Simulation summary

Task: estimate the DFT (PBEsol) result for orthorhombic Zr₂Ti₂CrN₅ in Immm.
Answer: density of states within about 0.2 eV of the Fermi level 0.394 states/eV per atom, spin polarisation near the Fermi level 4.54 % and largest spin moment on one atom 2.484 μB

Q: What does DFT (r2SCAN) give for cubic W₃Pt in Pm3̄m?
A: The density of states within about 0.2 eV of the Fermi level is 0.672 states/eV per atom and the mean Fermi velocity is 6.644 10⁵ m/s.